Computed values

Calculations on the N interstitial (N_i) in 3C-SiC (F-43m, cubic) (3C polytype, charge 0, spin 1/2, about C2v symmetry, nucleus: C with 1 N at 1.38 Å and 2 Si at 1.79 Å, with the most spin) with HSE06 yield a smallest-magnitude principal value of the ¹³C hyperfine tensor of 1.00 MHz, an intermediate-magnitude principal value of the ¹³C hyperfine tensor of 3.30 MHz, a largest-magnitude principal value of the ¹³C hyperfine tensor of 201 MHz and a core spin-polarisation contribution to the ¹³C Fermi contact term of -77.0 MHz.